Simulation summary

the reaction MoCl4* → MoCl3* + Cl* on Mo(321) precovered with 7.2 CO per nm², 1.11 nm² cell
functional: harmonic transition-state theory on RPBE//rev-vdW-DF2
remark: the layer rearranges into a higher form than its reference, and a lower one may exist; only an estimate, as no saddle converged; may be too fast, as any rise to the separated fragments isn't counted; further bonds break past the saddle
200 °C forward rate constant, log10(k/s⁻¹): 11.0
300 °C forward rate constant, log10(k/s⁻¹): 11.3
400 °C forward rate constant, log10(k/s⁻¹): 11.5
log10(sr) at 300 °C, with sr the reactive sticking coefficient without blocking by the layer: 0.0

a-SiO2 terminated by OH at an areal density of 4.1 nm⁻², band of the torsion of OH bonded to Si (one mode per cell) at the reacting site before the step O-H* + Si(nPr)(OMe)3 → O-Si(OMe)3* + C3H8, cell covering 1.5 square nanometres
functional: r2SCAN+rVV10
remark: not checked against measurements; one small patch, and a learned potential made the glass; less sure, as it couples to atoms that were held
out-of-plane IR intensity per cell: 22 km/mol

atomic Cl adsorbed on Si-terminated CoSi2(111) precovered with 4.0 (Cp) per nm², 1.49 nm² of surface per periodic cell
functional: rev-vdW-DF2
remark: this method missed its lab check on clean surfaces; the surface itself rearranges; the layer rearranges into a lower form than its reference; the clean surface's cell may differ in width
adsorption energy difference from the bare surface (positive if weaker): -0.15 eV

the gas-phase ligand exchange Ir(EtCp)(cod) + AlH3 → IrH(cod) + AlH2(EtCp), cod: 1,5-cyclooctadiene
functional: r2SCAN-D4//ωB97X-D3(BJ)
remark: not checked against measurements
ΔH_rxn at 298 K: 129.0 kJ/mol

initially clean TiN(100) in which N is replaced by 3 Cl, 2.8 per square nanometre, recoil ejection of TiCl4 from the surface, Ti at z_top − 0.48 Å (z_top = highest atom), TiCl4 kicked as one unit along the outward normal with its shared ligands, bonded to the surface via 1 Ti-N and 4 Cl-Ti, A = 0.71 nm², T = 0 K, 8.415 eV recoil, single trajectory
functional: r2SCAN molecular dynamics
rise in potential energy 19.22 fs into the simulation: 1.96 eV
rise in potential energy 41.68 fs into the simulation: 3.95 eV
rise in potential energy 66.94 fs into the simulation: 5.25 eV
rise in potential energy 100.62 fs into the simulation: 5.97 eV
rise in potential energy 139.92 fs into the simulation: 4.98 eV

reaction Ti(N(CH3)2)2Cl2* → Ti(N(CH3)2)Cl2* + N(CH3)2* on Al-terminated γ-TiAl(110) precovered with 6.6 H per nm², 1.37 nm² of surface per periodic cell
functional: optB88-vdW//rev-vdW-DF2
remark: the same calculation in rev-vdW-DF2 missed its lab check on clean surfaces' barriers; counts from the reactant's rearranged layer
ETS − E(gas-phase reactant): -1.91 eV
change in apparent activation energy relative to the clean surface, both measured from the gas phase: -0.17 eV

monoclinic HfO2 (space group P2_1/c, no. 14), Sr-Li pair (Sr_Hf–Li_i), net spin moment: 1 μB for charge +2, 0 μB for charge +1
functional: HISS
remark: such values missed their lab check
Franck–Condon energy EFC in final charge state +2, from the ground-state geometry of initial charge state +1: 1.35 eV
S (q = +2, from the q = +1 geometry): 41
effective phonon energy ħΩ in charge state +2, along the +2/+1 configuration coordinate: 29 meV
Franck–Condon energy EFC in final charge state +1, from the ground-state geometry of initial charge state +2: 1.50 eV
S (q = +1, from the q = +2 geometry): 44
effective phonon energy ħΩ in charge state +1, along the +2/+1 configuration coordinate: 30 meV

unsupported 6-cation-layer ZrO2 (101) slab cleaved from the tetragonal P42/nmc phase, bare, 1 Nb_Zr + 1 N_O per 45 Å² cell in the top cation layer, hkl on a = 3.6, b = 3.6, c = 5.2 Å
functional: r2SCAN+rVV10
remark: this method missed its lab check
segregation energy relative to the film centre, negative if favourable: -0.237 eV per Nb